{"compound": "O vacancy near the interface of amorphous HfO₂ on one-layer WSe₂", "system": "a-HfO₂ side, 2.5 Å from interface 1, site with 3 Hf nearest neighbors", "method": "TASK", "remark": "one site in one model; shallow levels aren't counted; the defect moves or rebonds away from this site; a lower structure may be missing", "stable charge state across the band gap of monolayer WSe₂ [e]": 2}